Task: estimate the r2SCAN result for an O atom (neighbours Ga at 1.79 Å (which has 4 O), Ga at 1.79 Å (4 O); 2.98 Å from the defect) at an O vacancy (charge +2; the missing O was bonded to 2 In and 2 Zn; nearest metals Zn at 2.3 Å, Zn at 3.1 Å, In at 3.1 Å and In at 3.2 Å) in amorphous InGaZnO4 of low density (5.24 g/cm³) (remark: such values missed their lab check; a learned potential made the glass).
Answer: quadrupole coupling C_Q of ¹⁷O -5.15 MHz and field-gradient asymmetry η 0.56

Q: What does LAK on r²SCAN geometries give for an O atom (bonded to 1 In and 3 Zn; 2.71 Å from the defect) at an O vacancy (charge +2; the missing O was bonded to 1 In and 2 Zn; nearest metals Zn at 2.2 Å, In at 2.6 Å, Zn at 2.9 Å, Zn at 3.2 Å and In at 3.2 Å) in amorphous phase of In-Ga-Zn-O with 3:1:2 cation stoichiometry (remark: such values missed their lab check; a learned potential made the glass)?
A: The quadrupole coupling C_Q of ¹⁷O is -2.10 MHz.

Task: estimate the r2SCAN result for an O atom (bonded to 2 In, 1 Ga and 1 Zn at 1.92 to 2.33 Å) in amorphous In-Ga-Zn oxide (In:Ga:Zn = 2:1:1) (defect-free, quenched sample 6) (remark: such values missed their lab check; a learned potential made the glass).
Answer: quadrupole coupling C_Q of ¹⁷O 2.63 MHz and field-gradient asymmetry η 0.50

Task: estimate the r²SCAN with semicore states result for an O atom (bonded to 2 Ga and 1 Zn at 1.84 to 1.90 Å) in amorphous phase of In-Ga-Zn-O with 1:3:2 cation stoichiometry (undefected host, quenched structure no. 1) (remark: such values missed their lab check; a learned potential made the glass).
Answer: quadrupole coupling C_Q of ¹⁷O 5.26 MHz

Task: estimate the HSE06 on r²SCAN geometries result for an O atom (bonded to 3 In and 1 Zn at 2.10 to 2.46 Å) in amorphous In-Zn-O with In:Zn = 5:1 (undefected host, quenched structure no. 2) (remark: such values missed their lab check; a learned potential made the glass).
Answer: quadrupole coupling C_Q of ¹⁷O 2.63 MHz

Task: estimate the r2SCAN result for an O atom (bonded to 1 In and 3 Zn; 3.71 Å from the defect) at interstitial H (charge -1; as a hydroxyl; nearest metals Zn at 2.3 Å, Zn at 2.4 Å, Zn at 2.5 Å, In at 2.8 Å and Zn at 3.0 Å) in amorphous In-Zn-O with In:Zn = 1:2 (remark: such values missed their lab check; a learned potential made the glass; metals trap two of the electrons, and in HSE06 such forms are almost never as stable as charge +1).
Answer: quadrupole coupling C_Q of ¹⁷O 2.35 MHz and field-gradient asymmetry η 0.53

Task: estimate the LAK on r²SCAN geometries result for an O atom (bonded to 4 In; 2.54 Å from the defect) at an O vacancy holding two H (charge +2; as one H on metal and a hydroxyl; the missing O was bonded to 3 In and 1 Zn; nearest metals In at 2.0 Å, In at 2.5 Å, In at 2.6 Å, Zn at 2.6 Å and In at 3.6 Å) in amorphous phase of In-Ga-Zn-O with 5:1:3 cation stoichiometry (remark: such values missed their lab check; a learned potential made the glass).
Answer: quadrupole coupling C_Q of ¹⁷O 3.12 MHz

Task: estimate the r2SCAN result for an O atom (bonded to 3 Ga at 1.85 to 1.95 Å) in amorphous In-Ga-O with In:Ga = 1:5 (undefected host, quenched structure no. 2) (remark: such values missed their lab check; a learned potential made the glass).
Answer: quadrupole coupling C_Q of ¹⁷O 5.68 MHz and field-gradient asymmetry η 0.28

Task: estimate the r2SCAN result for an O atom (neighbours Ga at 1.80 Å (which has 4 O), Ga at 1.92 Å (5 O), In at 2.11 Å (5 O); 3.92 Å from the defect) at interstitial H (charge -1; as H on metal; nearest metals In at 1.8 Å, Zn at 2.1 Å, In at 2.6 Å, Zn at 2.8 Å and In at 3.0 Å) in amorphous phase of In-Ga-Zn-O with 4:1:1 cation stoichiometry (remark: such values missed their lab check; a learned potential made the glass; usually not the lowest form at this charge; the sign means little, as η is near 1).
Answer: quadrupole coupling C_Q of ¹⁷O 4.83 MHz and field-gradient asymmetry η 0.93